Computed values

MoSi2 in I4/mmm, no. 139, Si excess of 0.2 at.% by PBEsol + dilute-defect thermodynamics (remark: the same calculation in r2SCAN missed its lab check on diffusion in compounds; may not be converged with the cell's size) → Q_eff (Si vacancy, ∥ c, 300 °C), formation plus migration 4.73 eV